* α-quartz SiO$_2$ in P3$_2$21, #154, $\mathrm{V_{O}}$-$\mathrm{B_{Si}}$ associate, charge 0, spin 1/2, about C1 symmetry, nucleus: O with 2 Si at 1.61 to 1.62 Å, 1.62 Å from the atom with the most spin, the lower in isotropic coupling's size of 2 such: r²SCAN on HSE06 geometries eQV_zz/h at the ¹⁷O nucleus -5.28 MHz, ∫(ρ↑ − ρ↓) dV over the atom's Voronoi cell 0.053 electrons